DFT results

1. HfO2 on Si(001) with a nitrided SiO2 interfacial layer, O atom (bonded to 2 Si at 1.65 to 1.71 Å with an angle of 142°; 2.9 Å from the defect's centre; 1.2 Å into the amorphous SiO2 from the Si/SiO2 interface at the channel's upper face) at a Si dangling bond (backed by three Si) (charge 0; spin moment 1 μB; 1.1 Å into the Si from the Si/SiO2 interface at the channel's upper face) in a stack: HSE06 ΔSCF (remark: atoms' shifts narrowly missed their lab check; one small model of the interface; the mean of any spin-split line) O 1s XPS peak shift on the binding-energy scale, measured from the mean position inside the defect-free amorphous SiO2 covering the top of the channel -0.71 eV
2. clean hexagonal La2O3(0001), surface O atom (bonded to 4 La; 1.0 Å below the adsorbate-free surface's top heavy atom) beside the adsorbed product of the step SiMe3(NMe2) → SiMe3* + NMe2*, coverage = 0.83/nm2: r2SCAN+rVV10 (remark: the product may have lower forms) minimum O–La bond length 2.33 Å, d_max(O–La) 2.48 Å
3. monoclinic HfO2, carbon–nitrogen defect pair (C_O–N_O), charge 0, spin 1/2, on the O site with 4 Hf at a mean 2.20 Å and the O site with 3 Hf at a mean 2.08 Å, about C1 symmetry, nucleus: Hf with 6 O at 2.05 to 2.25 Å and 1 N at 2.55 Å, 3.87 Å from the atom with the most spin: HSE06 (remark: this charge is never the stable one; the isotropic part lacks core polarization) isotropic hyperfine coupling constant of ¹⁷⁷Hf 11.7 MHz, b(¹⁷⁷Hf) in A∥ = a + 2b 1.46 MHz
4. Li + Ne system (two neutral atoms in free space), lowest-energy state found, zero impact parameter, as a function of c.m. collision energy: scalar-relativistic r2SCAN (remark: not checked against measurements) internuclear separation at closest approach for E = 1000 eV 0.173 Å, internuclear separation at closest approach for E = 3000 eV 0.0871 Å
5. O3* on β-Ga2O3(010) fluorinated with 2.9 on-top and 8.7 bridging F per nm², undissociated, 0.73 molecules/nm²: rev-vdW-DF2//r2SCAN+rVV10 (remark: not checked against measurements; the surface is metastable, as it has a lower form) adsorption energy, defined as E(adsorbate/surface) − E(surface) − E(free adsorbate) -0.63 eV
6. perovskite SrTiO3:Hf (1 Hf_Ti per 8 f.u.), stress-free, space group R3, pseudocubic axes a ≤ b ≤ c, single domain at 0 K and fixed strain: r2SCAN+rVV10 with PBEsol's Born charges and ε∞ (remark: this method missed its lab check; seems to include a switch that may be irreversible; the cell is polar, so this may be a frozen ferroelectric's response; omits the quantum motion that keeps real SrTiO3 non-polar) large-signal εr (E ∥ c, ±1 MV/cm) 225, electric polarisation induced by a 1 MV/cm field in the less polarisable sense of the c axis 6.79 μC/cm2, charged energy density at 1 MV/cm along c, in the less polarisable sense 3.02 J/cm³, ΔPc at 1 MV/cm (E ∥ c, softer sense) 32.78 μC/cm2, dielectric energy storage density at 1 MV/cm along the more polarizable of the +c and −c directions 3.63 J/cm³
7. monoclinic ZrO2, mercury substitutional on zirconium, μ_tot(q = -1) = 1 μB, μ_tot(q = -2) = 0 μB: HISS (remark: one charge is never the lowest (negative U); the carrier changes its orbital on the way; the host also self-traps holes; from an extrapolated curve; such barriers missed their lab check, and real ones can be far lower) classical hole trapping barrier from configuration-coordinate potential energy curves, defect charge -2 before capture 0.13 eV
8. single Ru atom on unsupported pristine trigonal-prismatic (1H) monolayer WSe2 at 2% equibiaxial tensile strain: r2SCAN+rVV10 (remark: this method missed its lab check) Eb at the lowest-energy site, relative to the free atom (positive = bound) 2.48 eV, ETS − E_free atom for penetration through the sheet -1.65 eV, energy change on moving one Ru atom from the bulk to its most stable site 4.19 eV, energy change on moving one Ru atom from the bulk to the transition state for crossing the sheet 5.02 eV
9. gaseous Ti(SiH3)4, name: tetrakis(silyl)titanium: ωB97M-V without VV10//ωB97X-D3(BJ) magnitude of the dipole moment 0.01 D
10. IrAl in Pm-3m, O trapped at a vacancy of Ir, O next to 4 Al and 1 Ir: r2SCAN+rVV10 on rescaled r2SCAN geometries (remark: not checked against measurements; the real crystal is probably full of vacancies, unlike this ideal one) binding energy Eb between the vacancy and the O interstitial (zero-point vibrations omitted, positive if binding is favourable) 2.85 eV, Eb(O–vacancy) for interstitial O (positive = bound, incl. r²SCAN ZPE) 2.89 eV
11. O interstitial in an amorphous In-Zn mixed oxide (In:Zn = 1:1 by moles of metal), at a site where it rests at charge 0 as a peroxide ion, with O bonded to Zn at 2.08 Å, In at 2.18 Å, and O bonded to Zn at 1.96 Å, In at 2.19 Å, Zn at 2.36 Å, Fermi level at the conduction band minimum, against ½O2: DD-PBE0 (remark: a learned potential made the glass; not checked against measurements, and a related check on crystals missed; one site in one model) E_f (q = 0) 1.01 eV, E_f (q = -2) -0.92 eV
12. CH3C* ⟶ CH2C* + H* at the Al-terminated (110) facet of γ-phase TiAl: harmonic transition-state theory on r2SCAN+rVV10//rev-vdW-DF2 (remark: the same calculation in rev-vdW-DF2 missed its lab check on barriers; the slab's lower magnetic state isn't used) log₁₀ of the forward rate constant kf (s⁻¹) at 200 °C 3.7, log₁₀ of the forward rate constant kf (s⁻¹) at 300 °C 5.2, log₁₀ of the forward rate constant kf (s⁻¹) at 400 °C 6.2, log10 of the site-normalized backward rate constant in s⁻¹ at unit coverages, 300 °C 5.0
13. amorphous InGaZnO4 (cooled at 270 K/ps), Zn atom (bonded to 3 O; to 4 O without the defect; 2.14 Å from the defect) at an O vacancy (charge 0; the missing O was bonded to 1 In and 3 Zn; nearest metals In at 1.4 Å, Zn at 1.7 Å, Zn at 2.1 Å, Zn at 2.4 Å and Ga at 3.7 Å): HSE06 on r2SCAN geometries (remark: such values missed their lab check; a learned potential made the glass) ⁶⁷Zn NMR quadrupolar coupling parameter C_Q 41.2 MHz
14. gas-phase dissociative ionization e⁻ + SiHMe → SiH + CH3⁺ + 2 e⁻: CCSD(T)//ωB97X-D3(BJ) (remark: not checked against measurements) thermodynamic threshold energy at 0 K 12.91 eV
15. amorphous In-Ga-Zn oxide (In:Ga:Zn = 5:1:6), In atom (bonded to 5 O; to 6 O without the defect; 3.26 Å from the defect) at interstitial H (charge -1; as a hydroxyl; nearest metals Zn at 2.3 Å, Zn at 2.4 Å, Zn at 2.8 Å, Zn at 2.8 Å and In at 2.8 Å): r2SCAN (remark: not checked against measurements; a learned potential made the glass; it may ionize in a larger cell; metals trap two of the electrons, and in HSE06 such forms are almost never as stable as charge +1; includes a lasting rearrangement of the glass; without the cell's charged background, about 0.2 eV higher per unit of positive charge; with the core hole its sign may differ) initial-state indium 1s core-electron binding energy minus its mean value in the film without defects 0.20 eV, defect-induced initial-state shift in the In 1s binding energy of the same atom 0.06 eV
16. Langmuir–Hinshelwood step RhCl3(a) + Al(a) → RhCl2(a) + AlCl(a) on the Al/Rh-terminated (110) face of RhAl: harmonic transition-state theory on r2SCAN+rVV10//rev-vdW-DF2 (remark: the same calculation in rev-vdW-DF2 missed its lab check on barriers; no saddle was found on the path) log10 of the site-normalized backward rate constant in s⁻¹ at unit coverages, 300 °C -2.1
17. a-SiO2 with 4.1 F atoms/nm², etch step (*O)2SiF2 + H(g) → (*O)SiHF2 + *O• (H• breaking the Si-O back bond, from the Si side), reactant geometry around one Si of the site: r(Si-F) = 1.56, 1.58 Å, r(Si-O) = 1.60, 1.61 Å, the 1.60 Å bond dissociates, in-plane cell area 1.45 nm²: r2SCAN+rVV10 (remark: one patch of a glass that a learned potential made; one site of one small amorphous model; the surface is metastable, as it has a lower form) final-state length of the newly formed Si–H bond 1.46 Å
18. alpha-Al2O3, carbon–oxygen defect pair (C_Al–O_i), charge +2, spin 1/2, about C1 symmetry, nucleus: Al with 6 O at 1.82 to 2.00 Å, 1.92 Å from the atom with the most spin: DD-PBE0 on HSE06 geometries (remark: the sign means little, as η is near 1) ²⁷Al nuclear quadrupole coupling constant (NQCC) -3.34 MHz
19. substrate-free Hf0.5Zr0.5O2 film 2 cation layers thick, cut parallel to the (001) plane of the non-polar Pbcn crystal, hkl relative to a 5.0 Å × 5.7 Å × 5.2 Å cell, alternating Hf and Zr cation planes, unpassivated: r2SCAN+rVV10 (remark: not checked against measurements; the film left that phase as it relaxed, and what it became depends on the search) avg. cation Bader charge, cation layer no. 1 from surface, avg. of both faces 2.60 e
20. LaRh2Si2 in I4/mmm, r2SCAN structure: LAK + Boltzmann transport with a constant mean free path (remark: not checked against measurements) [ρ(B) − ρ(0)]/ρ(0) (orbital, B ⊥ J, mean of three axes, Bλ = 100 T nm) 0.81 %, [ρ(B) − ρ(0)]/ρ(0) (orbital, B ⊥ J, mean of three axes, Bλ = 1000 T nm) 25 %, orbital Δρ/ρ (B ∥ I, three-axis average, Bℓ = 100 T nm) 0.30 %, orbital Δρ/ρ (B ∥ I, three-axis average, Bℓ = 1000 T nm) 11 %
21. hexagonal GaN, boron–vacancy defect pair (B_Ga–V_Ga), μ_tot(q = +1) = 2 μB, μ_tot(q = 0) = 3 μB: DD-r2SCAN (remark: the same atoms are lower as another defect; may be a broken-symmetry spin state; the spin is unsure) configuration-coordinate difference ΔQ between the q = +1 and q = 0 equilibrium geometries 1.83 amu^½ Å, ΔR_max between charge states +1 and 0 0.18 Å
22. gas-phase dissociative ionization e⁻ + MoO2MeCl → Mo(O)MeCl + O⁺ + 2 e⁻: CCSD(T)//ωB97X-D3(BJ) (remark: not checked against measurements; a large triples correction) thermodynamic threshold energy at 0 K 20.03 eV
23. MgO(111) after surface hydroxylation, with 13.1 OH/nm² in bridging positions, F atom (bonded to 3 Mg of the surface; accepting an H bond from O) of reacted HF (split into F (on Mg) and H2O (with OH from the slab, with no bond to the surface)), coverage = 1.09/nm2: PBEsol ΔSCF on r2SCAN+rVV10 geometries (remark: not checked against measurements; other products may be lower) chemical shift ΔEb of the fluorine 1s binding energy relative to fluorine bonded to hydrogen in HF vapour -6.14 eV
24. a Si dangling bond (backed by three Si) near the interface of SiO2 on Si(001), 0.7 Å into the Si from interface 2, total charge 0, reaction: Si• + H2 → Si-H + H: RPBE (remark: one path at one site in one model; the released atom ends up bonded, not free; an end point may not be fully relaxed; more than one step, with one saddle converged; the same calculation in HSE06 missed its lab check) apparent activation energy relative to the separated neutral dangling bond and gas-phase H2 1.53 eV
25. the reaction Ru(cod)(CO)3* + O* → Ru(cyclo[CCH2CH2CHCHCH2CH2CH])(CO)3* + OH* on Ru(0001), cod: 1,5-cyclooctadiene: harmonic transition-state theory on RPBE//rev-vdW-DF2 (remark: a ligand is bound by another atom than usual; only an estimate, as no saddle converged) log10 of the forward rate constant in site⁻¹ s⁻¹ at 200 °C and unit coverages -6.8, log10 of the forward rate constant in site⁻¹ s⁻¹ at 300 °C and unit coverages -3.0, log10 of the forward rate constant in site⁻¹ s⁻¹ at 400 °C and unit coverages -0.4, log10 of the site-normalized backward rate constant in s⁻¹ at unit coverages, 300 °C 0.9
26. single W adatom on Mo(110) with Co in a quarter of its top layer: PBEsol (remark: the added element's arrangement is assumed) shortest interatomic distance to Co at the equilibrium adsorption site (lowest in energy) 2.25 Å, vertical distance above the outermost atom of the clean surface, at the minimum-energy site 1.42 Å, Bader charge at the most stable site -0.05 e, magnitude of the adatom's Hirshfeld magnetic moment (spin only) at the lowest-energy site 0.02 μB
27. CoSi2 in Fm-3m, no. 225, fluorite phase, constant 2 GPa hydrostatic tensile prestress, uniaxial tension along [100] with all other stresses relaxed, stress and strain measured from the prestressed state: r2SCAN (remark: run without spin, though a magnetic state lies lower at the highest stress; past the first instability in r2SCAN) lowest vibrational frequency of a small supercell strained 15% in tension (rigid translations removed, imaginary shown as negative) -0.83 THz, lowest vibrational frequency of a small supercell strained 17.5% in tension (rigid translations removed, imaginary shown as negative) -1.45 THz, lowest vibrational frequency of a small supercell strained 20% in tension (rigid translations removed, imaginary shown as negative) -1.73 THz, lowest vibrational frequency of a small supercell strained 30% in tension (rigid translations removed, imaginary shown as negative) -2.00 THz, lowest vibrational frequency of a small supercell strained 47.5% in tension (rigid translations removed, imaginary shown as negative) -5.66 THz
28. amorphous MoO3 slab with a surface OH density of 4.1 per nm², modeling the native oxide on molybdenum, reaction butanal → C4H7O* + H* (by C-H scission), in-plane cell area 1.46 nm², pressure of the gas 10 Pa: transition-state theory on optB88-vdW//r2SCAN+rVV10 (remark: r2SCAN+rVV10 missed its lab check on sticking probabilities; from a constrained structure, not a true saddle; its electronic state is in doubt; one patch of a glass that a learned potential made; other bonds change too; the product can fall back, so it assumes a further step that takes 1 s; with estimated vibrations) log10 of the net rate per site in s⁻¹ at 150 °C, for this reaction in the absence of competing ones -16.3, log10 of the net rate per site in s⁻¹ at 250 °C, for this reaction in the absence of competing ones -13.4, log10 of the net rate per site in s⁻¹ at 350 °C, for this reaction in the absence of competing ones -11.8, log10 of the net rate per site in s⁻¹ at 450 °C, for this reaction in the absence of competing ones -11.8
29. the Σ3 (110)/(114)[1-10] asymmetric tilt grain boundary in fcc Ir: r2SCAN + Landauer transport (remark: this method missed its lab check; may not be converged) RA 0.379 fΩ m², mean electron reflectivity seen from the (110) grain 43.0 %, mean electron reflectivity seen from the (114) grain 43.9 %, ballistic Landauer conductance per unit area 1.148 ×10¹⁵ S/m²
30. γ-CuBr in F-43m, no. 216: optB88-vdW//rev-vdW-DF2 (remark: not checked against measurements) heat of formation (from solid Cu and Br₂ gas) -0.45 eV/atom
31. bare Cu(111), ordered monolayer of the sulfonic acid C4H10O3S (R-SO3H → RSO3* + ½ H2, R = butyl), 3.64 molecules per nm², 1 per cell: BEEF-vdW on rev-vdW-DF2 geometries (remark: not checked against measurements) ΔE_rxn per molecule (vs uncoated surface + gas, negative if favourable) -0.82 eV, substrate work function before coating 4.99 eV
32. amorphous Si3N4 with 4.3×10¹⁴ cm⁻² NH2 and 4.3×10¹⁴ cm⁻² NH, reaction [C6H4N3]* + HfCl4 → Cl* + [C6H4N3]HfCl3 at a full inhibitor layer of benzotriazole (bound by benzotriazole + NH2* → C6H4N3* + NH3; 3.4 per nm²), less one molecule per cell,, 1.16 nm² supercell: rev-vdW-DF2//r2SCAN+rVV10 (remark: not checked against measurements; an unconfirmed saddle; its edge-sharing tetrahedra may be unusually reactive; one patch of a glass that a learned potential made; the slab has a lower form) ETS − E(separated reactants) -0.36 eV, reaction barrier from the adsorbed state 0.71 eV